First-principles data

4H-silicon carbide (P6$_3$mc), Ta atom occupying a C lattice site, 4H, Ta_C(k), q = +3, Ta atom relaxed off-site, akin to an Ta_i–vacancy complex | DFT-HSE06 (remark: from a small supercell, whose images affect the defect strongly) | distance from Ta to Si (the 3rd nearest Si among the neighbors of Ta and of its starting site): 2.35 Å | stretching force constant between Ta and Si (the 3rd nearest Si among the neighbors of Ta and of its starting site): 18.1 eV/Å² | distance from Ta to Si (the 4th nearest Si among the neighbors of Ta and of its starting site): 3.10 Å | stretching force constant between Ta and Si (the 4th nearest Si among the neighbors of Ta and of its starting site): 0.6 eV/Å²